Simulation summary

elementary step CH₃CH* + O* → CH₂CH* + OH* on Rh(111) by rev-vdW-DF2 (remark: not checked against measurements) -> reaction energy (each species adsorbed separately) 0.21 eV